Computed values

With r2SCAN+rVV10, we obtain for Y3CBr3 [R-3] (remark: the magnetic order is undecided) a net spin moment of 0.08 Bohr magnetons per atom.

Calculations on BaNiN [Cmcm] with r2SCAN+rVV10 yield a net spin moment of 0.00 Bohr magnetons per atom.

With r²SCAN, we obtain for U2Sc2Li7N8 [I4/mmm] a net spin moment of 0.04 Bohr magnetons per atom.

Calculations on InHfAu2 [Fm-3m] with r²SCAN yield a net spin moment of 0.00 Bohr magnetons per atom.